First-principles data

| Compound | Symmetry | System | Functional | Remark | Result |
|---|---|---|---|---|---|
| clean (1̄11) facet of m-HfO₂ | - | band of the rock of CH3 bonded to Si (the 3rd highest in wavenumber of 3 such; one mode per cell) at the reacting site after the step SiMe3(NMe2) → SiMe3* + NMe2*, 1.3 nm² surface cell | rev-vdW-DF2 | such values missed their lab check in r2SCAN+rVV10; the product may have lower forms | wave number (harmonic) 648 cm⁻¹ |
| zinc-blende SiGe | F-43m | Sn on Ge's site next to interstitial F, an ordered alloy, charge +1, C1 but nearly Cs symmetry, local vibrational mode: the 2nd highest of 5 found about its light atoms, mostly of atoms other than the defect's F | PBEsol at r2SCAN's lattice | the defect has a further local mode, which wasn't calculated | vibrational wavenumber in the harmonic approximation using a cell with 64 sites and a single k point 413 cm⁻¹ |
| amorphous InGaZnO4 with 6.9 OH per nm² | - | band of the bend of OH bonded to In and Zn (the higher in wavenumber of 2 such; one mode per cell) at the reacting site after the step O-H* + O-AlMe2* → (O)2AlMe* + CH4 (earlier: AlMe3 monomer binds at O-H and loses Me as CH4), 1.2 nm² cell | r2SCAN+rVV10 | such values missed their lab check in r2SCAN+rVV10; one small patch, and a learned potential made the glass; noisy force constants; the product may have lower forms | wave number (harmonic) 875 cm⁻¹; harmonic freq. (deuterated, H → D) 646 cm⁻¹ |
| amorphous SiO2 with 4.1 OH per nm² | - | band of the symmetric C-H stretch of CH2 bonded to C and Si (one mode per cell) at the reacting site after the step O-H* + O-Si(nPr)Cl2* → (O)2Si(nPr)Cl* + HCl (earlier: Si(nPr)Cl3 binds at O-H and loses Cl as HCl), 1.5 nm² cell | rev-vdW-DF2 | such values missed their lab check in r2SCAN+rVV10; one small patch, and a learned potential made the glass; the product may have lower forms | wave number (harmonic) 2917 cm⁻¹ |
| α-quartz germanium dioxide | - | phosphorus-vacancy pair (P_Ge–V_O), charge -1, C1 symmetry, local vibrational mode: the 2nd highest of 7, mainly a stretch of O-P | PBEsol at r2SCAN's lattice | its lab check passed, but had no case like this | wave number within the harmonic approximation 1023 cm⁻¹ |
| gallium nitride (GaN) | - | calcium-fluorine pair (Ca_Ga–Fᵢ), charge -2, Cs symmetry, local vibrational mode: the 3rd highest of 8 found about its light atoms, mostly of atoms other than the defect's F | PBEsol at r2SCAN's lattice | further local modes may be missing | wave number within the harmonic approximation 762 cm⁻¹ |
| clean Ru(0001) | - | band of the Si-C stretch of CH3 bonded to Si (the lower in wavenumber of 2 such; one mode per cell) at the reacting site after the step SiMe3* → SiMe2* + Me* (earlier: SiMe3(NMe2) dissociates at its bond to NMe2), 1.0 nm² surface cell | r2SCAN+rVV10 | such values missed their lab check in r2SCAN+rVV10; the product may have lower forms | wave number (harmonic) 601 cm⁻¹; harmonic freq. (deuterated, H → D) 565 cm⁻¹ |
| clean (101̄0) facet of wurtzite ZnO | - | band of the symmetric Mo-O stretch of O bonded to Mo and three Zn (mixed with the Zn-O stretch of O bonded to Mo and three Zn; one mode per cell) at the reacting site after the step MoO2Cl2 → MoO2Cl* + Cl*, 1.3 nm² surface cell | DFT (PBEsol) | such values missed their lab check in r2SCAN+rVV10; the product may have lower forms | wave number (harmonic) 577 cm⁻¹ |
| Si(110) covered with hydrogen except at the reacting site | - | band of the Si-C stretch of CH3 bonded to Si (mixed with the wag of SiH2 bonded to C and Ge; one mode per cell) at the reacting site after the step SiH3CH3(g) → SiH2CH3* + H* (at two bonded surface atoms (bare Ge and bare Ge)), 1.3 nm² surface cell | DFT (PBEsol) | the product may have lower forms | wave number (harmonic) 692 cm⁻¹ |
| bare Ag(111) | - | gain peak (mostly the umbrella of CH3 bonded to Si) in the infrared difference spectrum (after less before, reacting groups only, field normal to the surface, 20 cm-1 line width) of the step SiMe3(NMe2) → SiMe3* + NMe2*, 1.2 nm² cell | r2SCAN+rVV10 | such values missed their lab check in r2SCAN+rVV10; the product may have lower forms | wave number (harmonic) 1258 cm⁻¹ |
| clean W(110) | - | band of the C-O stretch of O bonded to C and W (mixed with the umbrella of CH3 bonded to C; the lower in wavenumber of 2 such; 2 modes per cell) at the reacting site after the step Ru(dmbd)(CO)3 → Ru(dmbd)(CO)2* + CO* (dmbd = 2,3-dimethylbutadiene), 1.1 nm² surface cell | r2SCAN+rVV10 | such values missed their lab check in r2SCAN+rVV10; the product may have lower forms | intensity-weighted band centre (harmonic) 1383 cm⁻¹; harmonic freq. (deuterated, H → D) 1342 cm⁻¹ |
| cubic yttrium oxide | Ia3̄, cubic | nitrogen-silicon pair (N_O–Si_Y), charge +1, C1 symmetry, local vibrational mode: the 3rd highest of 5, shared by the defect's Si and N | RPBE at r2SCAN's lattice | its lab check passed, but had no case like this | wave number within the harmonic approximation 730 cm⁻¹ |
| clean Mo(110) | - | band of the rock of CH3 bonded to C (mixed with the C-C stretch of CH3 bonded to C; the 3rd highest in wavenumber of 8 such; 2 modes per cell) at the reacting site after the step SiH3(NiPr2) → SiH3* + NiPr2*, 1.1 nm² surface cell | r2SCAN+rVV10 | such values missed their lab check in r2SCAN+rVV10; the product may have lower forms | intensity-weighted band centre (harmonic) 940 cm⁻¹; harmonic freq. (deuterated, H → D) 742 cm⁻¹ |
| bare Ir(111) | - | loss peak (mostly the symmetric C-H stretch of CH3 bonded to C) in the infrared difference spectrum (after less before, reacting groups only, field normal to the surface, 20 cm-1 line width) of the step ZnEt* → Zn* + Et* (earlier: ZnEt2 dissociates at its bond to Et), 1.0 nm² cell | r2SCAN+rVV10 | such values missed their lab check in r2SCAN+rVV10; noisy force constants; the product may have lower forms | wave number (harmonic) 2986 cm⁻¹ |
| H–Ge(100)(2×1) with one Ge–H bond per dimer atom | - | gain peak (mostly the antisymmetric C-H stretch of CH3 bonded to C) in the infrared difference spectrum (after less before, reacting groups only, field normal to the surface, 20 cm-1 line width) of the step Ge-H* + Hf(NEtMe)4 → Ge-NEtMe* + HfH(NEtMe)3, 1.3 nm² surface cell | r2SCAN+rVV10 | the product may have lower forms | wave number (harmonic) 3100 cm⁻¹ |
| indium phosphide (InP) | - | oxygen-silicon pair (O_P–Si_In), charge 0, Cs symmetry, local vibrational mode: the highest of 8, mainly a stretch of Si-O | PBEsol at r2SCAN's lattice | - | vibrational wavenumber in the harmonic approximation using a cell with 64 sites and a single k point 832 cm⁻¹ |
| monoclinic zirconia | P2₁/c, monoclinic | gallium-nitrogen pair (Ga_Zr–N_O), charge +4, at a 3-fold site of O, C1 symmetry, local vibrational mode: the 2nd highest of 3, mainly a stretch of O-N | HSE06 at r2SCAN's lattice | its lab check passed, but had no case like this; the structure may be metastable in r2SCAN | wave number within the harmonic approximation 1421 cm⁻¹ |
| bare MgO(100) | - | band of the rock of CH3 bonded to Si (mixed with the antisymmetric Si-C stretch of CH3 bonded to Si; the 2nd highest in wavenumber of 3 such; one mode per cell) at the reacting site after the step SiMe3(NMe2) → SiMe3* + NMe2*, 1.4 nm² cell | rev-vdW-DF2 | such values missed their lab check in r2SCAN+rVV10; the product may have lower forms | wave number (harmonic) 769 cm⁻¹ |
| bare Ta(110) | - | band of the bend of CH bonded to two C and two Ta (mixed with the C-C stretch of CH bonded to two C and two Ta; the 7th highest in wavenumber of 9 such; one mode per cell) at the reacting site after the step RuCp2 → Ru(C5H5)* + C5H5*, 1.2 nm² cell | rev-vdW-DF2 | such values missed their lab check in r2SCAN+rVV10; the product may have lower forms | wave number (harmonic) 801 cm⁻¹ |
| bixbyite indium oxide | Ia3̄, cubic | aluminum-nitrogen pair (Al_In–N_O), charge +2, C1 symmetry, local vibrational mode: the 3rd highest of 3 found about its light atoms, in a phonon gap | PBEsol at r2SCAN's lattice | its lab check passed, but had no case like this | wave number within the harmonic approximation 269 cm⁻¹ |
| 4H-silicon carbide | P6₃mc, hexagonal | titanium-oxygen pair (Ti_Si–Oᵢ), 4H polytype, charge +1, Cs symmetry, local vibrational mode: the 2nd highest of 2, mostly of atoms other than the defect's O | RPBE at r2SCAN's lattice | may lie within the host's longitudinal optical band | wave number within the harmonic approximation 956 cm⁻¹ |
| wurtzite AlN | P63mc | B on Al's site next to a vacancy of N, charge +1, Cs symmetry, local vibrational mode: the highest of 2 | HSE06 at r2SCAN's lattice | may lie within the host's longitudinal optical band | wave number within the harmonic approximation 978 cm⁻¹ |
| bare Al(111) | - | band of the antisymmetric N-C stretch of CH3 bonded to N (mixed with the rock of CH3 bonded to N; the lower in wavenumber of 2 such; one mode per cell) at the reacting site after the step Hf(NMe2)4 → Hf(NMe2)3* + NMe2*, 1.1 nm² cell | r2SCAN+rVV10 | such values missed their lab check in r2SCAN+rVV10; the product may have lower forms | wave number (harmonic) 1041 cm⁻¹; harmonic freq. (deuterated, H → D) 817 cm⁻¹ |
| β-Si₃N₄(0001) with surface densities of 6.0 nm⁻² for NH₂ and 6.0 nm⁻² for NH | - | gain peak (mostly the N-H stretch of hydrogen-bonded NH bonded to two Si) in the infrared difference spectrum (after less before, reacting groups only, field normal to the surface, 20 cm-1 line width) of the step N-H* + HfI4 → N-HfI3* + HI, 1.5 nm² surface cell | r2SCAN+rVV10 | such values missed their lab check in r2SCAN+rVV10; the product may have lower forms | wave number (harmonic) 3105 cm⁻¹ |